Calculated properties

ZnSnSbP (Cc) / r2SCAN+rVV10 and r2SCAN / polaronic hole mass 0.17 m0
ZnTeO4 (Pbcn) / DFT-r2SCAN / polaronic hole mass 3.9 m0
aluminum monoxycarbide (I-42d) / DFT-r2SCAN / polaronic hole mass 2.2 m0
Al2BiP (I-42d) / r2SCAN+rVV10 and r2SCAN / polaronic hole mass 0.51 m0